Simulation summary

Within r²SCAN molecular dynamics, the recoil ejection of SiH2 from the surface of initially bare Si(100), with buckled dimers (p(2×2)), then modified (added HBr: 5.1 per nm²) (kick along the outward normal to the group SiH2 as a whole, which has 2 Si-Si bonds to the surface and whose Si lies 2.05 Å below the highest atom, 1.18 nm² cell at 0 K, one trajectory after a recoil of 6.18 eV) is found to have a potential energy change at 139.02 fs of 4.88 eV.